Calculated properties

LDA predicts that monoclinic AgKRbP (P21/m) has a mean electron effective mass of 0.31 m_e. MACE-MPA-0 (machine-learned potential) gives Nb2CoSi2 (Immm) a formation energy of -0.68 eV/atom.